Calculated properties

Task: estimate the PBE+D3(BJ) result for orthorhombic Mo3ReS8 (Pmm2) (-0.5% uniaxial strain along [100]).
Answer: DOS near E_F (about ±0.4 eV) 0.237 states/eV per atom, E(ε) − E(0) 0.291 meV per atom and axial stress under uniaxial loading (tensile positive) -0.929 GPa